DFT results

Hg3As2BrCl in P1 was studied in r2SCAN+D3(BJ)-ATM+SOC, where its hole mass (harmonic mean over directions) equals 0.314 m_e and its energy of mixing from Hg3As2Cl2 and Hg3As2Br2 in the P-1 structure equals 1.517 meV/atom.
SrSi4O9 in P-6c2 was studied in r2SCAN+D3(BJ)-ATM, where its hole mass (harmonic mean over directions) equals 2.001 m_e.
Y2Ga2AlN5 in R-3m was studied in MGGAC, where its hole mass (harmonic mean over directions) equals 0.545 m_e.
Sr2Mn2OSe2F2 in I4/mmm was studied in HISS (remark: doubtful), where its hole mass (harmonic mean over directions) equals 1.275 m_e.
Ti2SnO6 in P-31m was studied in DFT (PBEsol), where its hole mass (harmonic mean over directions) equals 1.304 m_e, its shear modulus (Hill average) equals 111.5 GPa, its Young's modulus (Hill average) equals 284.2 GPa, its elastic constant C11 equals 383.3 GPa, its elastic constant C12 equals 150.4 GPa and its elastic constant C13 equals 144.0 GPa.
Within DFT-LDA, Mg4CdS5 in I-4m2 is found to have a hole mass (harmonic mean over directions) of 0.671 m_e.
Li2YScI8 in C2/m was studied in rVV10, where its hole mass (harmonic mean over directions) equals 0.699 m_e, its shear modulus (Hill average) equals 8.17 GPa, its Young's modulus (Hill average) equals 21.12 GPa, its highest zone-centre vibration of the computed cell equals 259.7 cm⁻¹, its energy of mixing from LiYI4 and LiScI4 in the P2/m structure equals 1.791 meV/atom and its Poisson's ratio (Hill average) equals 0.292.
RbCdPBr3Cl3 in P1 was studied in rev-vdW-DF2 (remark: doubtful), where its hole mass (harmonic mean over directions) equals 4.356 m_e.
Within DFT (PBEsol), Ba3SiSe5 in I4/mcm is found to have a hole mass (harmonic mean over directions) of 0.500 m_e, a shear modulus (Hill average) of 22.14 GPa, a Young's modulus (Hill average) of 55.68 GPa, an elastic constant C11 of 56.06 GPa and an elastic constant C12 of 22.68 GPa.
Within r2SCAN meta-GGA, Cs2CaI3Cl in Immm (remark: doubtful) is found to have a hole mass (harmonic mean over directions) of 1.599 m_e.
Within vdW-DF2, CsRb3Ca4As2Sb2 in I4mm (remark: doubtful) is found to have a hole mass (harmonic mean over directions) of 4.253 m_e.
Within DFT (PBEsol), SrH2CaO2BrCl in Cm (remark: doubtful) is found to have a hole mass (harmonic mean over directions) of 1.334 m_e.
K3Sc3TeSe5 in Cm was studied in r2SCAN meta-GGA, where its hole mass (harmonic mean over directions) equals 0.408 m_e, its highest zone-centre vibration of the computed cell equals 272.5 cm⁻¹ and its energy of mixing from KScSe2 and KScTe2 in the R-3m structure equals 11.43 meV/atom.
Cd5S2SeTe2 in I-4m2 was studied in r2SCAN meta-GGA, where its hole mass (harmonic mean over directions) equals 0.276 m_e.
Within DFT (PBEsol), Zn4S2SeTe in Pm is found to have a hole mass (harmonic mean over directions) of 0.302 m_e, a shear modulus (Hill average) of 28.95 GPa, a Young's modulus (Hill average) of 75.75 GPa, a Poisson's ratio (Hill average) of 0.308 and a longitudinal speed of sound in a polycrystal of 4.561 km/s.
Mg4Zn2GeO8 in I4/mmm was studied in DFT (PBEsol) (remark: doubtful), where its hole mass (harmonic mean over directions) equals 0.963 m_e.
CaMgTe2 in R-3m was studied in LMBJ, where its hole mass (harmonic mean over directions) equals 0.418 m_e.
Within mBJ, AlGa5N6 in R3 is found to have a hole mass (harmonic mean over directions) of 0.615 m_e.
Within SG4, BaSrBiInS5 in Cmc21 is found to have a hole mass (harmonic mean over directions) of 0.758 m_e and an energy of mixing from Ba2BiInS5 and Sr2BiInS5 in the Cmc21 structure of 1.265 meV/atom.
Sn2HfGeN4 in Cm was studied in r2SCAN+D3(BJ), where its hole mass (harmonic mean over directions) equals 0.511 m_e.
ZnScGaSe2STe in P1 was studied in LAK (remark: doubtful), where its hole mass (harmonic mean over directions) equals 1.127 m_e.
Within GLLB-SC, CdMg3S2Te2 in Pm (remark: doubtful) is found to have a hole mass (harmonic mean over directions) of 0.499 m_e.
TaSbO5 in P4/nmm was studied in r2SCAN meta-GGA (remark: doubtful), where its hole mass (harmonic mean over directions) equals 2.193 m_e.
CdHgZn3Se5 in Imm2 was studied in r2SCAN meta-GGA, where its hole mass (harmonic mean over directions) equals 0.218 m_e.